DFT results

[vdW-DF-C09] rhombohedral BaTiO3 in R3m, +2% biaxial strain in the (10-10) plane: E(ε) − E(0) = 7.829 meV per atom, mean in-plane stress (negative in compression) = 4.680 GPa
[r2SCAN meta-GGA] SrCaBr4 in Cmmm: enthalpy of formation = -2.5 eV per atom
[DFT-LDA] TaRh2 in Cmcm, -1.2% biaxial strain in the (010) plane: electronic density of states near the Fermi level (within about 0.2 eV) = 0.651 states/eV per atom, E(ε) − E(0) = 5.511 meV per atom, mean in-plane stress (negative in compression) = -5.118 GPa
[HSE06 hybrid DFT] Ba4AsSe2Br in P2/m: average volume per atom = 37 Å³/atom
[optB88-vdW] WC-type RuB, +2% biaxial strain in the (10-10) plane (remark: without LO-TO splitting): highest optical phonon frequency at Γ = 491 1/cm
[GGA-PBEsol] Mg2Y3Ag in P4/mmm: lowest Γ-point phonon frequency excluding acoustic modes (imaginary reported as negative) = 73.94 1/cm, ab-plane electron-phonon resistivity at 300 K = 49.67 μΩ-cm, 300 K lattice-scattering resistivity along c = 59.65 μΩ-cm, electron-phonon coupling constant λ = 0.375, electron mean free path λ (300 K) = 3.611 nm
[optB88-vdW] Mg2TaN3 in C2/m (remark: doubtful: it includes the strain energy of another functional's geometry): enthalpy of formation = -1.4 eV per atom
[GGA-PBEsol] SnGe3Si6 in Imm2, -3% biaxial strain in the (100) plane: lowest Γ-point phonon frequency excluding acoustic modes (imaginary reported as negative) = 48.37 1/cm